Simulation summary

HfZrO4 (space group P-1), Mn on Hf's site, an ordered alloy / DD-RSH-CAM / distance from the Mn atom to its nearest neighbour, O (charge -1) 1.87 Å / displacement of the Mn atom from the lattice site (charge -1) 0.27 Å / distance from the Mn atom to its nearest neighbour, O (charge -2) 2.09 Å / displacement of the Mn atom from the lattice site (charge -2) 0.08 Å